Simulation summary

LDA gives a neutral tellurium monovacancy (V_Te) (site 1 of 2) in trigonal Zn4S2SeTe [P3m1] (48-atom cell, from the pure elements) (remark: doubtful: it includes the strain energy of another functional's geometry) an E_form of 2.56 eV.
PBEsol predicts that Ta6Nb [R-3] has a lowest zone-center optical phonon frequency (negative if imaginary) of 85.66 cm^-1.
PBEsol predicts that the (110) surface of Zr2Sn [I4/mmm] (13.1 Å film) has an average DOS within approximately ±0.2 eV of the Fermi level of 1.223 states/eV per atom.
MVS predicts that a (0001)-oriented hexagonal PuCl3 surface [P63/m] (4.2 Å film) has a total magnetic moment per atom of 1.25 μ_B/atom.
HSE06 predicts that hexagonal Hf2Zr3Sb3 [P63/mcm] has an average DOS within approximately ±0.4 eV of the Fermi level of 0.689 states/eV per atom.
r²SCAN gives a (0 0 1)-oriented tetragonal LaIr4B4 surface [P42/n] (4.0 Å film) an average DOS within approximately ±0.2 eV of the Fermi level of 0.373 states/eV per atom.
MGGAC predicts that a (1 0 0)-oriented tetragonal ScFe4As2 surface [P42/mnm] (6.9 Å film) has an average DOS within approximately ±0.2 eV of the Fermi level of 0.525 states/eV per atom, a DOS spin polarization near EF of -47.41 % and a largest single-site spin moment (m_max) of 2.872 μ_B.
r²SCAN gives a platinum-on-nickel substitution (Pt_Ni) in cubic ZrNiCuZn [F-43m] (1 in 8) a substitution energy of -1.11 eV.
vdW-DF-cx gives a tantalum-on-titanium substitution (Ta_Ti) in orthorhombic CaTi2O4 [Cmcm] (1 in 12) an average DOS within approximately ±0.4 eV of the Fermi level of 0.420 states/eV per atom.
r²SCAN predicts that monoclinic La8PdSn2 [C2/m] (remark: doubtful: it relaxed to a cell whose proportions differ from the given one's by over 8%) has a bulk modulus B of 38 GPa.
SOGGA predicts that neutral boron in an interstitial position (B_i) in hexagonal ZrCuAl [P-6m2] (36-atom cell) has an average DOS within approximately ±0.4 eV of the Fermi level of 0.570 states/eV per atom.
LDA gives a 2D sheet of monoclinic InSb3S6 [P21/m] (1 layer) a harmonic average of the effective mass of holes over crystal directions of 0.601 m_e.
r²SCAN+rVV10 gives a (1 0 0)-oriented tetragonal Hf2WGa2 surface [P4/mbm] (13.8 Å film) an average DOS within approximately ±0.2 eV of the Fermi level of 0.780 states/eV per atom.
HSE12 gives a gold-on-copper substitution (Au_Cu) in orthorhombic BaCu2Al3 [Cmcm] (1 in 8) an average DOS within approximately ±0.4 eV of the Fermi level of 0.197 states/eV per atom.
HISS predicts that a sheet of Zr2Sn3S7Se3 [Cm] (1 layer) has an ionisation energy of 7.09 eV.
r²SCAN gives a (1 0 0)-oriented tetragonal YBiV2O8 surface [I-4m2] (3.6 Å film) an electron affinity (EA) of 3.74 eV.
r²SCAN predicts that cubic RhPdCuAl [F-43m] has an average DOS within approximately ±0.4 eV of the Fermi level of 0.339 states/eV per atom.
vdW-DF-cx gives the (100) surface of Ru3CoAl4 [I4/mmm] (10.4 Å film) a workfunction of 4.69 eV.
PBEsol gives a neutral O vacancy (4-fold site) in Pu2O3 [P-3m1] (30-atom cell) an average displacement of first-nearest-neighbor atoms away from the defect site of 0.084 Å and a largest host-atom relaxation distance of 0.184 Å.
rVV10 predicts that orthorhombic Ca2HFBrCl [I212121] (remark: doubtful) has a harmonic average of the effective mass of holes over crystal directions of 1.541 m_e.
r²SCAN predicts that neutral gold on the palladium site (Au_Pd) (next to 2 Au and 10 Pd) in tetragonal Pd8Au [I4/mmm] (27-atom cell) has an average displacement of first-nearest-neighbor atoms away from the defect site of 0.012 Å and a largest host-atom relaxation distance of 0.017 Å.
r²SCAN gives a (10-11)-oriented rhombohedral V2Pd2C surface [R-3m] (9.8 Å film) an average DOS within approximately ±0.2 eV of the Fermi level of 0.806 states/eV per atom.
HSE12+SOC predicts that the (11-20) surface of KIrS2 [P-3m1] (7.3 Å film) has a theoretical band-gap energy of 1.76 eV.
PBEsol gives monoclinic RbAgGaF6 [C2] a Debye characteristic temperature from elastic data of 217.7 K.